At the HSE level, Mo1 Se4 V1 in Pmma, no. 51 shows a density of states within about 0.4 eV of the Fermi energy of 0.170 states/eV per atom, a spin polarisation in the vicinity of the Fermi level of -20.58 % and a largest atomic spin magnetic moment of 1.421 μ_B. At the HSE level, O substituting for N in La3NTe3 in C2/m (1 in 4) shows a calculated max. energy gap near EF of 1.788 eV and a calculated occupied-unoccupied gap of 0.000 eV. According to r2SCAN+D3(BJ)-ATM, a neutral O interstitial defect (O_i) in S4 Sn1 Zr1 in C2/m, no. 12 (36 atoms per supercell, pure elements as reference) has an energy of formation of -0.94 eV. According to r²SCAN, Ba4Al3InSn4H4 in P3m1 has an energy of mixing ΔE_mix (reference states: BaInSnH and BaAlSnH, both in space group P3m1) of 1.173 meV atom⁻¹. At the r²SCAN level, Sn substituting for Al (next to 6 Al, 4 Co and 4 Cu) in RuCoCu2Al4 in P4mm (1 in 16) shows an a of 2.991 Å, a lattice constant c of 11.55 Å, a ⟨d⟩ from the doped site to its 14 NNs of 2.770 Å and an atomic volume change ΔΩ/Ω0 of 1.960 %. According to r²SCAN, the (10-10) surface of Mg2FeGa3 in P63/mmc (4.5 Å film) (remark: doubtful) has an E_vac − EF of 3.98 eV. According to GGA-PBEsol, a neutral Ni vacancy (V_Ni) (9-fold site) in Hf3 Ni4 Si2 in P31m, no. 157 (27-atom supercell) has a density of states within about 0.4 eV of the Fermi energy of 0.681 states/eV per atom. According to r2SCAN+rVV10, N substituting for S (site 3 of 4) in LiMoS2 in P-1 (1 in 24) has a substitutional energy of 2.12 eV.